- monoclinic ordered Hf$_{0.5}$Ti$_{0.5}$NbO$_{4}$ (Pm, monoclinic), point defect Se$_{\mathrm{O}}$ (site 1 of 8), 1/16 substitution: GGA-PBEsol substitutional energy 3.36 eV
- RuO2 (Pa-3), W substituting for Ru, 1 in 8: r²SCAN a 4.861 Å, ⟨d⟩ from the doped site to its 6 NNs 1.946 Å, ΔV$_{atom}$/V$_{atom}$ 1.406 %
- rhombohedral AgAuMgBa (R3m, rhombohedral), (11-20) surface, 7.1 Å thick: LDA (remark: doubtful: it includes the strain energy of another functional's geometry) specific surface energy 0.96 J m⁻²
- β-FeLiPO$_{4}$, neutral point defect P$_{\mathrm{Li}}$, 28-site supercell: r²SCAN total magnetization of the cell 16 μ_B, largest on-site spin moment 3.588 μ_B
- orthorhombic ordered Ta$_{7}$Si$_{0.5}$Ge$_{0.5}$ (Cmmm, orthorhombic): GGA-PBEsol atomic volume 17.3 A^3/atom
- monoclinic ZnPb$_{2}$O$_{2}$Cl$_{2}$ (C2/m, monoclinic), nanosheet, 1 monolayer: HSE calculated energy band gap 4.37 eV
- rhombohedral TlCsCl$_{2}$ (R3m, rhombohedral), point defect Cd$_{\mathrm{Tl}}$, dopant: Cd, 14.3%: LDA total magnetization of the cell 1 μ_B, largest on-site spin moment 0.246 μ_B
- HfTi2Cu3Ga3 (Amm2): r²SCAN+SOC atomic volume 14.9 A^3/atom
- tetragonal Al$_{2}$Ir$_{2}$La (P4/nmm, tetragonal), (1 0 0) surface, 10.7 Å thick: r²SCAN (remark: doubtful) DOS within ~0.2 eV of E$_{F}$ 0.576 states/eV per atom
- FeNi2 (P-62m): GGA-PBEsol calculated energy band gap 0.00 eV
- monoclinic Pd$_{3}$Mg$_{2}$As$_{2}$ (C2/m, monoclinic), (0 1 0) surface, 9.2 Å thick: HSE work function Φ 4.43 eV
- orthorhombic AgK$_{2}$As (Cmcm, orthorhombic): HSE calculated largest gap near E$_{F}$ 1.827 eV, calculated gap between the highest occupied and lowest unoccupied levels 1.827 eV
- Hg2Zn3S2Te3 (Imm2), (010) surface, 8.5 Å film: PET-OMat-S+D3(BJ) (machine-learned potential) specific surface energy 0.35 J m⁻²
- Sr2PdO4 (Pbam), (010) surface, 4.9 Å film: HISS+SOC E$_{vac}$ − E$_{VBM}$ 5.19 eV
- monoclinic ordered In$_{0.8}$Al$_{0.2}$P$_{0.2}$Sb$_{0.8}$ (Cm, monoclinic), neutral point defect Al$_{\mathrm{In}}$ (site 4 of 4), pure-element reservoirs, 30-atom supercell: GGA-PBEsol formation energy E$_{f}$ -0.12 eV
- tetragonal Ir$_{3}$RuSc$_{4}$ (I4/mmm, tetragonal), neutral point defect V$_{\mathrm{Sc}}$, 32-site supercell: r²SCAN average nearest-neighbor outward relaxation at the defect site -0.032 Å, largest displacement magnitude among host-lattice atoms 0.121 Å
- tetragonal NiRu$_{4}$V$_{3}$ (I4/mmm, tetragonal): SevenNet-l3i5 (machine-learned potential) G$_{Hill}$ 63.21 GPa, E$_{VRH}$ 174.3 GPa, stiffness matrix element C11 334.1 GPa, stiffness matrix element C12 196.3 GPa, stiffness matrix element C13 200.2 GPa, stiffness matrix element C33 303.3 GPa
- orthorhombic FeNbGe (Pnma, orthorhombic), (0 1 0) surface, 7.6 Å thick: vdW-DF net magnetic moment μ 0.51 μ_B/atom
- Ge2SbSe3 (P-1), In substituting for Ge (3-fold site), 1 in 12: vdW-DF-cx DOS within ~0.4 eV of E$_{F}$ 0.252 states/eV per atom
- monoclinic ordered PbS$_{0.2}$Te$_{0.8}$ (C2/m, monoclinic): r²SCAN-L calculated largest gap near E$_{F}$ 0.981 eV, calculated gap between the highest occupied and lowest unoccupied levels 0.981 eV
- monoclinic PbC$_{2}$N$_{2}$S$_{2}$ (C2/c, monoclinic), neutral point defect N$_{\mathrm{C}}$, 28-site supercell: DD-RSH-CAM calculated largest gap near E$_{F}$ 2.488 eV, calculated gap between the highest occupied and lowest unoccupied levels 2.488 eV, total magnetization of the cell 1 μ_B, largest on-site spin moment 0.740 μ_B
- tetragonal AlRu$_{2}$Si (P4/mmm, tetragonal), point defect Cu$_{\mathrm{Ru}}$, 1/16 substitution: r²SCAN+SOC DOS within ~0.4 eV of E$_{F}$ 0.263 states/eV per atom
- chalcopyrite SnCdSb$_{2}$: WC atomic volume 34.9 A^3/atom
- orthorhombic ordered InP$_{0.5}$As$_{0.5}$ (Pmm2, orthorhombic), neutral point defect V$_{\mathrm{In}}$ (site 2 of 5), 32-site supercell: r²SCAN (remark: doubtful: the moment doesn't fit the electron count, so bands are partly filled on this k-mesh) total magnetization of the cell 1.747 μ_B, largest on-site spin moment 0.233 μ_B
- trigonal W$_{2}$TaN$_{3}$ (P3m1, trigonal), point defect O$_{\mathrm{N}}$ (site 3 of 6), 1/24 substitution: MS0 (remark: doubtful: it includes the strain energy of another functional's geometry) substitutional energy -1.60 eV
- hexagonal Al$_{3}$Co$_{2}$Ti$_{3}$ (P-62m, hexagonal), neutral point defect Ti$_{\mathrm{Al}}$, 24-site supercell: r²SCAN DOS within ~0.4 eV of E$_{F}$ 0.711 states/eV per atom
- orthorhombic PdRb$_{2}$Br$_{3}$I (Amm2, orthorhombic): r²SCAN G$_{Hill}$ 6.43 GPa, E$_{VRH}$ 16.08 GPa, ν$_{H}$ 0.251, polycrystalline longitudinal sound velocity 2.236 km/s, transverse elastic wave velocity in the polycrystal 1.288 km/s, Debye temperature derived from elastic moduli 125.1 K
- monoclinic SnCo$_{4}$Hf$_{8}$Sb$_{3}$ (Cm, monoclinic): PET-OMat-S (machine-learned potential) formation enthalpy -0.46 eV atom⁻¹
- monoclinic GaCaI$_{3}$ (C2/m, monoclinic), (1 1 0) surface, 12.9 Å thick: GGA-PBEsol specific surface energy 0.19 J m⁻²
- In6AsSb5 (C2): GGA-PBEsol calculated gap between the highest occupied and lowest unoccupied levels 0.000 eV
- tetragonal CrTa$_{3}$ (P4/mmm, tetragonal), neutral point defect B$_{\mathrm{i}}$, 32-site supercell: HSE12s DOS within ~0.4 eV of E$_{F}$ 0.848 states/eV per atom
- Rh3Sn (I4/mmm), Bi substituting for Sn, 1 in 8: LDA (remark: doubtful: it includes the strain energy of another functional's geometry) substitutional energy 1.50 eV